Simulation summary

crystal, case, theory, remark, result
"Ru_Ti in C49-TiSi₂(021) (Si termination, site depth 4.5 Å)", cell axes ordered a < c < b, r2SCAN+rVV10 on rescaled rev-vdW-DF2 geometries, the same calculation in rev-vdW-DF2 missed its lab check on pure metals; the real surface would probably be partly covered by its own adatoms, substitution energy of Ru for Ti relative to bulk Ru and bulk Ti 1.87 eV
Mo/Si-terminated tetragonal MoSi₂(110) with one Mo atom at 4.6 Å depth replaced by Ru, -, r2SCAN+rVV10 on rescaled rev-vdW-DF2 geometries, the same calculation in rev-vdW-DF2 missed its lab check on pure metals, substitution energy of Ru for Mo relative to bulk Ru and bulk Mo 0.41 eV
Ge substituted at the Ti position in non-crystalline TiSi, site average, RPBE on r2SCAN geometries, not checked against measurements; a learned potential made the glass, "formation energy of the substitutional atom, bulk Ge and Ti references 1.44 eV"
Sb substituted at the Ru position in non-crystalline Ru₅₀Zr₅₀, site average, PBEsol on r2SCAN geometries, not checked against measurements; a learned potential made the glass, "formation energy of the substitutional atom, bulk Sb and Ru references -0.58 eV"
Si/Ti-terminated Ti₅Si₃(0001) with one Si atom 5.1 Å below the surface replaced by Zn, -, RPBE on rescaled rev-vdW-DF2 geometries, the same calculation in rev-vdW-DF2 missed its lab check on pure metals, substitution energy of Zn for Si relative to bulk Zn and bulk Si 1.78 eV
Al-terminated NiAl(100) with one Ni atom 1.4 Å below the surface replaced by H, "H at the side of the vacancy, vacancy formation included", r2SCAN+rVV10 on rescaled rev-vdW-DF2 geometries, "the same calculation in rev-vdW-DF2 missed its lab check on pure metals; the clean slab may be magnetic; metastable, as the impurity lies lower away from the site", "substitution energy of H for Ni, H from gaseous ½ H₂, Ni returned to ferromagnetic solid Ni 1.39 eV"
Si substituted at the Ni position in non-crystalline Ni₆₀Nb₄₀, site average, RPBE on r2SCAN geometries, not checked against measurements; a learned potential made the glass; only 2 sites gave a value, "formation energy of the substitutional atom, bulk Si and Ni references -0.86 eV"
Nb substituting for one Si atom at a depth of 0.4 Å in Si-terminated NbSi₂(101̄2), -, r2SCAN+rVV10 on rescaled rev-vdW-DF2 geometries, the same calculation in rev-vdW-DF2 missed its lab check on pure metals, substitution energy of Nb for Si relative to bulk Nb and bulk Si 1.60 eV; E_segr from a like site at 4.1 Å depth to this site (negative if exothermic) -0.27 eV
Zr substituted at the Ta position in non-crystalline Ru₃₇Ta₃₇N₂₆, site average, DFT (r2SCAN), not checked against measurements; a learned potential made the glass; only 2 sites gave a value, "formation energy of the substitutional atom, bulk Zr and Ta references -0.72 eV"
Ni on one Ti site 2.2 Å below the TiN(100) surface, -, rev-vdW-DF2, this method missed its lab check on pure metals, E_f(Ni_Ti) referenced to solid Ti and FM bulk Ni 4.12 eV; E_segr from a like site at 4.2 Å depth to this site (negative if exothermic) -0.41 eV
B substituted at the Ta position in non-crystalline Ta₇₅Si₂₅, site average, DFT (r2SCAN), not checked against measurements; a learned potential made the glass, "formation energy of the substitutional atom, bulk B and Ta references 1.02 eV"
Zr substituted at the Ta position in non-crystalline TaB₂, site average, PBEsol on r2SCAN geometries, not checked against measurements; a learned potential made the glass, "formation energy of the substitutional atom, bulk Zr and Ta references -0.52 eV"
Si/Ti-terminated TiSi(210) with one outermost Si atom replaced by Ag, a > c > b, r2SCAN+rVV10 on rescaled rev-vdW-DF2 geometries, the same calculation in rev-vdW-DF2 missed its lab check on pure metals, substitution energy of Ag for Si relative to bulk Ag and bulk Si 2.38 eV; E_segr from a like site at 5.0 Å depth to this site (negative if exothermic) -0.24 eV
Sc-terminated ScSi(010) with one Si atom 5.4 Å below the surface replaced by Ga, axes labelled so that c < a < b, rev-vdW-DF2, this method missed its lab check on pure metals, formation energy of substitutional Ga at the Si site relative to GaH₃(g) − 3/2 H₂(g) and Si(s) -1.09 eV
Si-terminated Mo₃Si(110) with one Mo atom 1.5 Å below the surface replaced by H, "H at the side of the vacancy, vacancy formation included", RPBE on rescaled rev-vdW-DF2 geometries, the same calculation in rev-vdW-DF2 missed its lab check on pure metals, "substitutional energy of H in place of Mo (H from ½ H₂ gas, Mo to bulk Mo) 1.97 eV; E_segr from a like site at 4.1 Å depth to this site (negative if exothermic) -0.16 eV"
(100) face of iridium with one hydrogen atom incorporated substitutionally in its first atomic layer, "H at the side of the vacancy, vacancy formation included", RPBE on rescaled rev-vdW-DF2 geometries, "the same calculation in rev-vdW-DF2 missed its lab check on pure metals; the real surface reconstructs, unlike this one; metastable, as the impurity lies lower away from the site", "substitutional energy of H in place of Ir (H from ½ H₂ gas, Ir to bulk Ir) 0.87 eV; E_segr from a like site at 3.8 Å depth to this site (negative if exothermic) -1.10 eV"
Al/Co-terminated CoAl(110) with one Al atom 4.1 Å below the surface replaced by Ir, -, r2SCAN+rVV10 on rescaled rev-vdW-DF2 geometries, the same calculation in rev-vdW-DF2 missed its lab check on pure metals; the slab may have a lower magnetic state, substitution energy of Ir for Al relative to bulk Ir and bulk Al 2.69 eV
Pd substituted at the Ti position in non-crystalline Ti₃₈B₂₅N₃₇, site average, DFT (r2SCAN), not checked against measurements; a learned potential made the glass, "formation energy of the substitutional atom, bulk Pd and Ti references 2.82 eV"
Pd substituted at the Zr position in non-crystalline Cu₅₀Zr₅₀, site average, RPBE on r2SCAN geometries, not checked against measurements; a learned potential made the glass; only 1 site gave a value, "formation energy of the substitutional atom, bulk Pd and Zr references -0.53 eV"
Na substituted at the Ti position in non-crystalline Ti₃₅Al₁₅N₅₀, site average, RPBE on r2SCAN geometries, not checked against measurements; a learned potential made the glass, "formation energy of the substitutional atom, bulk Na and Ti references 1.88 eV"
Sc in place of one Al atom 5.5 Å below the Al-terminated γ-TiAl(110) surface, indices of the four-atom cell, RPBE on rescaled rev-vdW-DF2 geometries, the same calculation in rev-vdW-DF2 missed its lab check on pure metals, substitution energy of Sc for Al relative to bulk Sc and bulk Al 1.57 eV
single iridium atom substituted into the ruthenium lattice 2.1 Å beneath the (0001) face, -, RPBE on rescaled rev-vdW-DF2 geometries, the same calculation in rev-vdW-DF2 missed its lab check on pure metals, substitution energy of Ir for Ru relative to bulk Ir and bulk Ru -0.07 eV; E_segr from a like site at 4.2 Å depth to this site (negative if exothermic) 0.17 eV
Sc in place of one Ni atom 3.3 Å below the Ni/Si-terminated NiSi(010) surface, axes b < a < c, r2SCAN+rVV10 on rescaled rev-vdW-DF2 geometries, "the same calculation in rev-vdW-DF2 missed its lab check on pure metals; metastable, as a structure with a displaced host atom lies over 1 eV lower", "ΔE for host + Sc(s) → host with Sc replacing one Ni + Ni(s, ferromagnetic) 1.98 eV; E_segr from a like site at 5.0 Å depth to this site (negative if exothermic) -0.23 eV"
Hf substituting for one N atom in the first atomic plane of the N-terminated (101̄1) surface of TaN in the ε phase, Hf does not stay on-site when relaxed, BEEF-vdW on rescaled rev-vdW-DF2 geometries, the same calculation in rev-vdW-DF2 missed its lab check on pure metals, "E_sub(Hf_N), references solid Hf and gaseous NH₃ − 3/2 H₂ 2.89 eV"